Simulation summary

PET-OMat-S (machine-learned potential) gives a Zr7Hf2(10-10) slab (P-62m, hexagonal) (slab thickness = 14.9 Å) a surface energy of 1.73 J/m2.
MS-PBEl gives a PtNbGe(11-20) slab (P-6m2, hexagonal) (slab thickness = 10.8 Å) (remark: doubtful: it includes the strain energy of another functional's geometry) a surface energy of 1.69 J/m2.
HSE predicts that an Ir3Ge(101) slab (I4/mcm, tetragonal) (slab thickness = 4.4 Å) (remark: doubtful: it includes the strain energy of another functional's geometry) has a surface energy of 2.20 J/m2.
r2SCAN+SOC gives the (010) surface of Zr2TiC2 (C2/m) (4.7 Å film) (remark: doubtful: it includes the strain energy of another functional's geometry) a surface energy of 1.76 J/m2.
SG4 gives a Sn5AuSb4(100) slab (I4/mmm, tetragonal) (slab thickness = 6.4 Å) (remark: doubtful: it includes the strain energy of another functional's geometry) a surface energy of 0.58 J/m2.
GGA-PBEsol predicts that the (10-11) surface of TbB2 (P6/mmm) (9.0 Å film) has a surface energy of 2.00 J/m2.
optB86b-vdW gives the (11-20) surface of Y2SiSe (R-3m) (12.1 Å film) (remark: doubtful: it includes the strain energy of another functional's geometry) a surface energy of 1.45 J/m2.
GGA-PBEsol gives a WYN3(100) slab (Ama2, orthorhombic) (slab thickness = 5.6 Å) a surface energy of 1.55 J/m2.
HSE predicts that a Pt2Rh4Sc2B(101) slab (I4/mmm, tetragonal) (slab thickness = 13.8 Å) (remark: doubtful: it includes the strain energy of another functional's geometry) has a surface energy of 2.21 J/m2.
HSE gives a Pd5Pt(100) slab (C2/m, monoclinic) (slab thickness = 9.0 Å) (remark: doubtful: it includes the strain energy of another functional's geometry) a surface energy of 1.38 J/m2.
r2SCAN+rVV10+SOC predicts that an ordered Ga0.5Al0.5As(11-20) slab (P-3m1, trigonal) (slab thickness = 11.2 Å) (remark: doubtful: it includes the strain energy of another functional's geometry) has a surface energy of 0.58 J/m2.
GGA-PBEsol gives the (100) surface of USiSe (I4/mmm) (3.9 Å film) a surface energy of 1.28 J/m2.
PET-OMat-S (machine-learned potential) predicts that an IrHfCa(100) slab (P4/nmm, tetragonal) (slab thickness = 6.7 Å) has a surface energy of 1.14 J/m2.
MACE-MPA-0 (machine-learned potential) predicts that the (100) surface of Ga5N2P3 (Imm2) (3.6 Å film) has a surface energy of 0.51 J/m2.
r²SCAN predicts that the (110) surface of InNiBi (F-43m) (4.5 Å film) has a surface energy of 0.61 J/m2.
BEEF-vdW predicts that a PdZr2Se6(001) slab (C2/m, monoclinic) (slab thickness = 10.1 Å) (remark: doubtful: it includes the strain energy of another functional's geometry) has a surface energy of 0.62 J/m2.
HSE12 gives a RaPo(110) slab (Fm-3m, cubic) (slab thickness = 12.9 Å) (remark: doubtful: it includes the strain energy of another functional's geometry) a surface energy of 0.48 J/m2.
HISS gives a SrHN(100) slab (Cmcm, orthorhombic) (slab thickness = 12.9 Å) (remark: doubtful: it includes the strain energy of another functional's geometry) a surface energy of 0.46 J/m2.
HSE gives the (100) surface of Cs2RuO2Cl4 (I4/mmm) (14.5 Å film) a surface energy of 0.08 J/m2.
GGA-PBEsol predicts that a Sn6PtSr2(0001) slab (P-3m1, trigonal) (slab thickness = 12.0 Å) (remark: doubtful: the cells may differ in a second way, such as a distortion that only some of them made, so their differences needn't come from the stated change) has a surface energy of 0.74 J/m2.
r²SCAN gives a bismuth oxide(010) slab (Pbcn, orthorhombic) (slab thickness = 10.4 Å) a surface energy of 0.27 J/m2.
DFT-LDA gives the (100) surface of NiAgCu2 (I4/mmm) (9.3 Å film) (remark: doubtful: it includes the strain energy of another functional's geometry) a surface energy of 1.89 J/m2.
r²SCAN predicts that a Ni2HfSi2(100) slab (I4/mmm, tetragonal) (slab thickness = 7.4 Å) has a surface energy of 2.45 J/m2.
r2SCAN+SOC gives a SnAg5(100) slab (C2/m, monoclinic) (slab thickness = 9.5 Å) (remark: doubtful: it includes the strain energy of another functional's geometry) a surface energy of 0.76 J/m2.
r²SCAN gives a MoZnN2(11-20) slab (P63/mmc, hexagonal) (slab thickness = 4.3 Å) a surface energy of 2.58 J/m2.
r²SCAN gives a Co4FeGe(110) slab (C2/m, monoclinic) (slab thickness = 12.6 Å) (remark: doubtful: it includes the strain energy of another functional's geometry) a surface energy of 2.21 J/m2.
GGA-PBEsol predicts that a Tb2B2C3(100) slab (Cmmm, orthorhombic) (slab thickness = 5.0 Å) has a surface energy of 1.81 J/m2.
GGA-PBEsol gives the (001) surface of LuNbO4 (C2/m) (6.7 Å film) a surface energy of 1.10 J/m2.
MS0 predicts that the (010) surface of ZrTi2WN2 (Amm2) (6.9 Å film) (remark: doubtful: it includes the strain energy of another functional's geometry) has a surface energy of 2.19 J/m2.
GGA-PBEsol predicts that a Ga4Ti2La(101) slab (I4/mmm, tetragonal) (slab thickness = 12.7 Å) has a surface energy of 1.41 J/m2.
HSE gives a Zn2BaSb2(100) slab (P4/nmm, tetragonal) (slab thickness = 10.1 Å) (remark: doubtful: it includes the strain energy of another functional's geometry) a surface energy of 0.37 J/m2.
GGA-PBEsol gives an ordered PbSe0.4Te0.6(11-20) slab (R-3m, rhombohedral) (slab thickness = 6.7 Å) a surface energy of 0.51 J/m2.